Calculated properties

Mn2NdGe2 (I4/mmm) was studied in r²SCAN (remark: 4f moments left out), where its d ln μ/d ln V of the magnetic moment μ equals 0.60 and its inverse volume compressibility equals 82.3 GPa.